{"formula": "Cs2LiLuCl6", "sg": "R-3m, no. 166", "case": "+1.2% uniaxial strain along [11-20]", "xc": "CHGNet 0.3.0+D3(BJ) (machine-learned potential)", "energy relative to the unstrained cell [meV/atom]": 0.300, "uniaxial stress, positive in tension [GPa]": 0.273}
{"formula": "Co2SiO4", "sg": "Fd-3m", "case": "+2% uniaxial strain along [001]", "xc": "rigid-ion Morse (force field)", "energy relative to the unstrained cell [meV/atom]": 2.268, "uniaxial stress, positive in tension [GPa]": 3.664}
{"formula": "GaAlO3", "sg": "R-3, no. 148", "case": "+1.2% biaxial strain in the (10-10) plane", "xc": "GGA-PBE", "energy relative to the unstrained cell [meV/atom]": 3.298, "mean in-plane stress, positive in tension [GPa]": 4.764}
{"formula": "Hg2Zn4Se3Te3", "sg": "P3m1, no. 156", "case": "+2.25% shear strain between [11-20] and [0001]", "xc": "SevenNet-l3i5 (machine-learned potential)", "energy relative to the unstrained cell [meV/atom]": 0.621, "shear stress [GPa]": 0.306}
{"formula": "Ge3Si3N8", "sg": "P-6", "case": "+1% uniaxial strain along [0001]", "xc": "GGA-PBEsol", "energy relative to the unstrained cell [meV/atom]": 1.444, "uniaxial stress, positive in tension [GPa]": 4.195}
{"formula": "CoNi2Sn6", "sg": "I4/mmm", "case": "-2.4% biaxial strain in the (001) plane, other dimensions held", "xc": "GGA-PBEsol", "remark": "doubtful", "energy relative to the unstrained cell [meV/atom]": 18.06}
{"formula": "GaAl2P3", "sg": "P3m1, no. 156", "case": "-0.5% biaxial strain in the (11-20) plane", "xc": "GFN1-xTB (tight binding)", "energy relative to the unstrained cell [meV/atom]": 0.430, "mean in-plane stress, positive in tension [GPa]": -0.674}
{"formula": "IGZO", "sg": "R3m, no. 160", "case": "-0.75% uniaxial strain along [1-100]", "xc": "PET-OMat-S (machine-learned potential)", "energy relative to the unstrained cell [meV/atom]": 0.333, "uniaxial stress, positive in tension [GPa]": -1.144}
{"formula": "GeSi4", "sg": "R3m, no. 160", "case": "-2.25% uniaxial strain along [11-20], other dimensions held", "xc": "CHGNet 0.3.0 (machine-learned potential)", "energy relative to the unstrained cell [meV/atom]": 3.695, "uniaxial stress, positive in tension [GPa]": -2.620}
{"formula": "W3Mo5N8", "sg": "P3m1, no. 156", "case": "+3% biaxial strain in the (0001) plane, other dimensions held", "xc": "PET-OMat-S (machine-learned potential)", "energy relative to the unstrained cell [meV/atom]": 35.48, "mean in-plane stress, positive in tension [GPa]": 17.59}
{"formula": "SnSiO4", "sg": "Cmmm, no. 65", "case": "-1% biaxial strain in the (001) plane", "xc": "rigid-ion Morse (force field)", "energy relative to the unstrained cell [meV/atom]": 3.116, "mean in-plane stress, positive in tension [GPa]": -5.033}
{"formula": "8H-zinc sulfide", "sg": "P6_3mc, no. 186", "case": "-1% biaxial strain in the (0001) plane", "xc": "Stillinger-Weber (force field)", "energy relative to the unstrained cell [meV/atom]": 1.401, "mean in-plane stress, positive in tension [GPa]": -1.216}
{"formula": "Tl2Te5", "sg": "I4/m, no. 87", "case": "-1.6% biaxial strain in the (110) plane", "xc": "PET-OMat-S+D3(BJ) (machine-learned potential)", "energy relative to the unstrained cell [meV/atom]": 2.655, "mean in-plane stress, positive in tension [GPa]": -0.805}
{"formula": "ScGe2SbTe5", "sg": "P3m1, no. 156", "case": "-0.8% uniaxial strain along [1-100]", "xc": "DFT-LDA", "energy relative to the unstrained cell [meV/atom]": 0.360, "uniaxial stress, positive in tension [GPa]": -0.533}
{"formula": "HfTiO4", "sg": "Pmn21", "case": "-1.2% biaxial strain in the (010) plane", "xc": "MACE-MPA-0 (machine-learned potential)", "energy relative to the unstrained cell [meV/atom]": 2.928, "mean in-plane stress, positive in tension [GPa]": -2.046}
{"formula": "PdNi2", "sg": "Immm, no. 71", "case": "+0.75% uniaxial strain along [001]", "xc": "MACE-MPA-0 (machine-learned potential)", "energy relative to the unstrained cell [meV/atom]": 0.313, "uniaxial stress, positive in tension [GPa]": 1.037}
{"formula": "Mo3Si5C8", "sg": "P3m1, no. 156", "case": "+1% biaxial strain in the (10-10) plane", "xc": "PET-OMAD-S (machine-learned potential)", "energy relative to the unstrained cell [meV/atom]": 2.732, "mean in-plane stress, positive in tension [GPa]": 4.067}
{"formula": "half-Heusler yttrium platinum antimonide", "case": "+1% biaxial strain in the (001) plane", "xc": "GGA-PBE", "energy relative to the unstrained cell [meV/atom]": 2.412, "mean in-plane stress, positive in tension [GPa]": 1.566}
{"formula": "ZrTiSi2", "sg": "P21/m", "case": "-3% biaxial strain in the (100) plane", "xc": "PET-OMat-S (machine-learned potential)", "energy relative to the unstrained cell [meV/atom]": 29.42, "mean in-plane stress, positive in tension [GPa]": -9.937}
{"formula": "FeCoPtNi", "sg": "Pmmm, no. 47", "case": "+1.6% biaxial strain in the (010) plane", "xc": "EAM (force field)", "energy relative to the unstrained cell [meV/atom]": 1.857, "mean in-plane stress, positive in tension [GPa]": 1.441}
{"formula": "HfVO4", "sg": "Cmmm, no. 65", "case": "-0.5% uniaxial strain along [001]", "xc": "PET-OMat-S (machine-learned potential)", "energy relative to the unstrained cell [meV/atom]": 0.288, "uniaxial stress, positive in tension [GPa]": -1.568}
{"formula": "InAlSb2", "sg": "P-4m2, no. 115", "case": "+1% uniaxial strain along [100], other dimensions held", "xc": "GGA-PBE", "energy relative to the unstrained cell [meV/atom]": 0.556, "uniaxial stress, positive in tension [GPa]": 0.786}
{"formula": "21R-silicon carbide", "case": "+0.75% uniaxial strain along [0001]", "xc": "SevenNet-0 (machine-learned potential)", "energy relative to the unstrained cell [meV/atom]": 0.712, "uniaxial stress, positive in tension [GPa]": 2.889}
{"formula": "TiSiC2", "sg": "P3m1", "case": "-2% uniaxial strain along [0001]", "xc": "MACE-MPA-0 (machine-learned potential)", "energy relative to the unstrained cell [meV/atom]": 3.517, "uniaxial stress, positive in tension [GPa]": -4.641}